DFT results

With PBEsol, we obtain for Cs$_{6}$OSe$_{2}$ (P-3m1) (pressurized to 0.5 GPa) a volume of 36 Å³ per atom.

Calculations on HfTa3V4 (P4/mmm) with PET-OMat-S (machine-learned potential) yield a shear modulus (Hill average) of 31.51 GPa, a Young's modulus (Hill average) of 88.48 GPa, an elastic constant C11 of 193.2 GPa, an elastic constant C12 of 138.6 GPa, an elastic constant C13 of 128.5 GPa and an elastic constant C33 of 207.1 GPa.